First-principles data

Calculations on the rubidium calcium ruthenium chloride RbCaRuCl₆ (space group P312) with r2SCAN+rVV10 yield a shortest Ru–Cl distance of 2.38 Å, a shortest Ca–Cl distance of 2.72 Å and a shortest Rb–Cl distance of 3.23 Å.
Calculations on BaCdPH (space group R-3m) with DFT (r2SCAN) yield a shortest Cd–H distance of 1.93 Å, a shortest Cd–P distance of 2.66 Å, a shortest Ba–H distance of 2.69 Å and a shortest Ba–P distance of 3.29 Å.
With DFT (r2SCAN), we obtain for the La-Sc-Pd-Al compound La₂ScPd₃Al₄ (space group P-4m2) a shortest Pd–Al distance of 2.52 Å, a shortest Sc–Al distance of 2.80 Å and a shortest La–Al distance of 3.27 Å.
With r2SCAN+rVV10, we obtain for AuGe₄Te₅ (space group I4/mmm) a shortest Au–Te distance of 2.92 Å and a shortest Ge–Te distance of 2.92 Å.
With DFT (r2SCAN), we obtain for the Fe-Co-Zn compound Fe₃Co₄Zn (space group P4/mmm) a shortest Fe–Co distance of 2.43 Å and a shortest Co–Zn distance of 2.48 Å.
Calculations on Fr₂TaAt₆ (space group I4/mmm) with r2SCAN+rVV10 yield a shortest Ta–At distance of 2.87 Å and a shortest Fr–At distance of 4.15 Å.
Calculations on the Ag-Au compound Ag₅Au₃ (space group Cmmm) with DFT (r2SCAN) yield a shortest Ag–Ag bond length of 2.90 Å, a shortest Ag–Au distance of 2.90 Å and a shortest Au–Au bond length of 2.90 Å.
Calculations on the Sr-Cu-Zn compound SrCu₂Zn₂ (space group I4/mmm) with DFT (r2SCAN) yield a shortest Cu–Cu bond length of 2.48 Å, a shortest Cu–Zn distance of 2.51 Å and a shortest Sr–Cu distance of 3.24 Å.
With r2SCAN+rVV10, we obtain for C₁₅H₁₉AuClN₃O (space group P2₁) a shortest H–C distance of 1.08 Å, a shortest C–O distance of 1.21 Å, a shortest N–C distance of 1.30 Å, a shortest C–C bond length of 1.39 Å, a shortest Au–C distance of 1.96 Å and a shortest Au–Cl distance of 2.29 Å.
With DFT (r2SCAN), we obtain for CsAc(SeO3)2 (space group C2/c) a shortest Se–O distance of 1.69 Å, a shortest Ac–O distance of 2.56 Å and a shortest Cs–O distance of 3.02 Å.
Calculations on FrRh(SO₄)₂ (space group P-1) with DFT (r2SCAN) yield a shortest S–O distance of 1.45 Å, a shortest Rh–O distance of 2.02 Å and a shortest Fr–O distance of 3.14 Å.
Calculations on the tantalum oxide Ta₁₁O₂ (space group P1) with DFT (r2SCAN) yield a shortest Ta–O distance of 2.04 Å and a shortest Ta–Ta bond length of 2.69 Å.
Calculations on the Sr-Zn-In compound SrZn₂In (space group Pmma) with DFT (r2SCAN) yield a shortest Zn–Zn bond length of 2.63 Å, a shortest Zn–In distance of 2.84 Å and a shortest Sr–Zn distance of 3.19 Å.
Calculations on the barium cobalt germanide BaCoGe (space group Cmme) with r2SCAN+rVV10 yield a shortest Co–Ge distance of 2.37 Å and a shortest Ba–Ge distance of 3.31 Å.
With DFT (r2SCAN), we obtain for Ni4Pd4Pt (space group I4/mmm) a shortest Ni–Pd distance of 2.61 Å and a shortest Pd–Pt distance of 2.63 Å.
With DFT (r2SCAN), we obtain for the zirconium titanium oxide ZrTi₂O₆ (space group P1) a shortest Ti–O distance of 1.85 Å and a shortest Zr–O distance of 2.01 Å.